Calculated properties

We ran RPBE ΔSCF on r2SCAN+rVV10 geometries on a Cl atom (in BCl; bonded to B) of reacted BCl3 (split into BCl (on Mo) and 2 × Cl (on Mo)) on clean Mo(110) surface (coverage = 0.89/nm2) (remark: its lab check passed, but had no case like this; other products may be lower) and found that its Cl 2p3/2 BE (vs. E_F, one-point calibration to experiment) is 198.69 eV. When the Σ59 (7-13)[11-2] symmetric tilt grain boundary in fluorite NiSi2 is calculated with LAK + Landauer transport (remark: the same calculation in r2SCAN missed its lab check on pure metals' clean boundaries), the RA product is 4.55 fΩ m², the electron reflection coefficient R (mean) is 70.1 % and the Landauer conductance divided by cross-sectional area is 0.1540 ×10¹⁵ S/m². When tetrakis(dimethylamido)hafnium adsorbed on a full inhibitor layer of (dimethylamino)trimethylsilane (bound by SiMe3(NMe2) → SiC3H9* + C2H6N*; 1.3 per nm²) on bare C54-phase TiSi2(001) (1.57 nm² of surface per supercell) is calculated with optB88-vdW//r2SCAN+rVV10 (remark: not checked against measurements; the slab has a lower form), the ΔE_ads for the molecularly adsorbed state (negative = stable) is -0.91 eV. When vacancy-mediated cobalt diffusion in WC (P-6m2) (substitutional on the W site, paired with V_W) is calculated with RPBE on r2SCAN geometries, the local magnetic moment on Co in the transition state is 0.0 μ_B. When a vacancy on Ga's site in ZnInGaO4 (R3m) (orientationally averaged, ordered configuration, 1×10²⁰ cm⁻³ defects in the -3 charge state, without scattering by free carriers) is calculated with PBEsol (partly with r2SCAN force constants) + T-matrix and Boltzmann transport (remark: the same calculation in r2SCAN missed its lab check on dopants that give free carriers; the defect's scattering is probably a little low; the real, disordered material conducts heat much less well; probably a little high, from the phonon mesh; a lower structure may have been missed; this charge state may not be the stable one), the decrease in the lattice contribution to the thermal conductivity at 300 K is 30 % and the increase in thermal resistivity at 300 K is 19 m K/kW. We ran DFT (PBEsol) on Ca7Ni4Sn13 (P4/m) (at the r2SCAN equilibrium geometry) and found that its Sharvin conductance per unit area through the (001) plane is 0.371 ×10¹⁵ S/m², its Sharvin conductance per unit area through the (100) plane is 0.224 ×10¹⁵ S/m², its Sharvin conductance per unit area through the (110) plane is 0.222 ×10¹⁵ S/m², its Sharvin conductance per unit area through the (101) plane is 0.360 ×10¹⁵ S/m² and its Sharvin conductance per unit area through the (111) plane is 0.350 ×10¹⁵ S/m². We ran ωB97M-V//ωB97X-D3(BJ) on gaseous PtO(OH)⁻ (triplet, anion of: hydroxooxoplatinum) (remark: the singlet is spin-contaminated, so the true gap is probably about twice this) and found that its ΔE(triplet → singlet) excluding zero-point energy is 0.32 eV. When the gas-phase ion-pair formation e⁻ + TiCl3(OPh) → TiCl2(OPh)⁺ + Cl⁻ + e⁻ is calculated with PBE0-D3(BJ)//ωB97X-D3(BJ) (remark: not checked against measurements; a ground state's spin is unsure), the 0 K thermochemical limit for the reaction is 8.42 eV. We ran DFT (r2SCAN) on a Zn atom (bonded to 3 O at 1.86 to 1.89 Å) in amorphous InGaZnO_x (In/Ga/Zn molar ratio 2/1/2) (quenched structure 1, no defects) (remark: such values missed their lab check; a learned potential made the glass) and found that its QCC C_Q for Zn-67 is 56.0 MHz and its quadrupole asymmetry parameter η is 0.14. When an O atom (bonded to 4 Zn; 3.97 Å from the defect) at interstitial H (charge -1; as H on metal; nearest metals Ga at 1.6 Å, Zn at 2.4 Å, Ga at 3.0 Å, Ga at 3.2 Å and Zn at 3.3 Å) in amorphous Ga-Zn oxide (Ga:Zn = 1:1) is calculated with DFT (r2SCAN) (remark: not checked against measurements; a learned potential made the glass; usually not the lowest form at this charge; without the cell's charged background, about 0.2 eV higher per unit of positive charge; with the core hole its sign may differ), the initial-state O 1s core-level binding energy shift relative to the O average in the defect-free film is 0.16 eV and the change in the atom's initial-state O 1s binding energy on introducing the defect is 0.03 eV. When the reaction O-H* + Hf(OtBu)4 → O-Hf(OtBu)3* + tBuOH (Hf(OtBu)4 = tetrakis(tert-butoxo)hafnium) at a full inhibitor layer of trimethoxy(propyl)silane (bound by Si(nPr)(OMe)3 + H* → SiC5H13O2* + CH4O; 2.5 per nm²) on amorphous HfO2 with 6.7 OH per nm² (1.19 nm² cell) is calculated with r2SCAN+rVV10 (remark: not checked against measurements; crowded by its periodic images; from a constrained structure, not a true saddle; one patch of a glass that a learned potential made), the activation barrier from the adsorbed state is 4.30 eV. When the removal of one fluorine atom from an isolated InF(OH) molecule to leave In(OH) is calculated with B2GP-PLYP-D3(BJ)//ωB97X-D3(BJ) (remark: not checked against measurements), the bond strength (BDE, 0 K) is 2.75 eV. We ran harmonic transition-state theory on r2SCAN+rVV10//rev-vdW-DF2 on splitting of chemisorbed Si3H8 into adsorbed SiH3SiH2SiH2 and a hydrogen adatom on Si-terminated WSi2(112) with the tetragonal structure (remark: the same calculation in rev-vdW-DF2 missed its lab check on barriers) and found that its log10 k_fwd (s⁻¹) at 200 °C is 9.5, its log10 k_fwd (s⁻¹) at 300 °C is 9.8, its log10 k_fwd (s⁻¹) at 400 °C is 10.1, its base-10 logarithm of the per-site reverse rate constant in s⁻¹ at 300 °C and unit coverages is -1.9 and its log10 of the reactive sticking coefficient at 300 °C is -2.3. We ran r2SCAN+rVV10 on the 180° domain wall on (21-30) in wurtzite ZnSe (an IDB* with a kink every 2½ cells, whose step moves those kinks, at -3% biaxial strain across the polar axis) (remark: this method missed its lab check) and found that its expansion perpendicular to the domain wall is 9 pm. When an O atom (in O4Ru; bonded to Ru, and to C of the surface) of reacted RuO4 (turned into CH3O4Ru (with CH3 from the slab, on Si)) on amorphous SiO2 with 2.1 OSiMe3 and 2.1 OH per nm² (coverage 0.69 per nm²) is calculated with r2SCAN on r2SCAN+rVV10 geometries (remark: one small patch, and a learned potential made the glass; the surface is metastable, as it has a lower form; other products may be lower), the ground-state Bader charge of O is -0.90 e, the QTAIM charge of O in the presence of the core hole, including the hole's charge is -0.59 e and the screening electrons gained by the adsorbate with the core hole (Bader count, which overstates charge transfer) is 0.30. When bis(ethylcyclopentadienyl)ruthenium adsorbed on a full inhibitor layer of diethyl sulfide (bound by Et2S → C2H5S* + C2H5*; 2.5 per nm²) on bare Ru(0001) (1.57 nm² cell) is calculated with rev-vdW-DF2//r2SCAN+rVV10 (remark: not checked against measurements), the ΔE_ads for the molecularly adsorbed state (negative = stable) is -0.71 eV.